Mg4Ga2Sn3 (P-1) by r2SCAN meta-GGA → colour CIELAB (L*) 87, colour CIELAB (a*) 0.00, colour CIELAB (b*) -1, colour CIELAB (C*) 1
Y2Ru2Al (No. 15) by r2SCAN meta-GGA → colour CIELAB (L*) 79, colour CIELAB (a*) 1, colour CIELAB (b*) 0.00, colour CIELAB (C*) 1
Ca2Ni3 (No. 71) by r2SCAN meta-GGA → colour CIELAB (L*) 78, colour CIELAB (a*) 2, colour CIELAB (b*) 2, colour CIELAB (C*) 3
Pt6AgIn8 (No. 148) by r2SCAN meta-GGA → colour CIELAB (L*) 80, colour CIELAB (a*) 1, colour CIELAB (b*) 4, colour CIELAB (C*) 4